DFT results

According to GGA-PBEsol, neutral Va(Sb) in hexagonal YPd2Sb [P6_3/mmc] (32 atoms per supercell) has a mean density of states in a window of roughly ±0.4 eV centred on E_F of 0.556 states/eV per atom.
According to MGGAC, the rhombohedral Nb2W5 (0001) surface [R-3m] (6.4 Å thin film) has a WF of 4.33 eV.